First-principles data

| Formula | Symmetry | Functional | Heat of formation [eV per atom] |
|---|---|---|---|
| Co21Ge2B6 | No. 225 | r2SCAN | -0.11 |
| FeTi3S6 | No. 163 | r2SCAN | -1.34 |